Computed values

H adatom on Ir(111) precovered with 7.8 Cl atoms per nm², 1.03 nm² cell; r2SCAN+rVV10//rev-vdW-DF2 (remark: the same calculation in rev-vdW-DF2 missed its lab check on clean surfaces; the search may have missed a lower arrangement of the layer); formation energy with H2(g) as the reference state -0.21 eV; adsorption energy difference from the bare surface (positive if weaker) 0.41 eV